Computed values

| Crystal | Method | Remark | Hopping rate per path in the easiest direction at 25 °C [s⁻¹] | Hopping rate per path in the easiest direction at 100 °C [s⁻¹] | Hopping rate per path in the easiest direction at 250 °C [s⁻¹] | Hopping rate per path in the easiest direction at 400 °C [s⁻¹] |
|---|---|---|---|---|---|---|
| single Cu adatom on Mo(110) with Ta in a quarter of its top layer | transition-state theory on r²SCAN+rVV10 | not checked against measurements; the added element's arrangement is assumed | 450000 | 9.2e+06 | 2.9e+08 | 1.9e+09 |
| individual Ru adatom on Cu(100) at +3% (tensile) in-plane biaxial strain | transition-state theory on PBEsol with r²SCAN+rVV10's prefactor | not checked against measurements; the adatom is metastable, as it's lower once it enters or rearranges the surface | 4.8e-05 | 0.12 | 880 | 120000 |
| a single Co adatom on one layer of pseudomorphic Ag on Ru(0001) | transition-state theory on RPBE with r²SCAN+rVV10's prefactor | not checked against measurements; the added element's arrangement is assumed; only a scale, as the barrier is under 3 kT | 6.1e+11 | 7.7e+11 | 1e+12 | 1.2e+12 |
| tungsten adatom on silver (111) | transition-state theory on RPBE with r²SCAN+rVV10's prefactor | the same calculation in r2SCAN+rVV10 missed its lab check on barriers; only a scale, as the barrier is under 3 kT | 3.8e+11 | 4.7e+11 | 5.9e+11 | 6.7e+11 |